Simulation summary

1. In2AuCa3 [P4/mmm, No. 123]: HISS density of states within about 0.4 eV of the Fermi level 0.415 states/eV per atom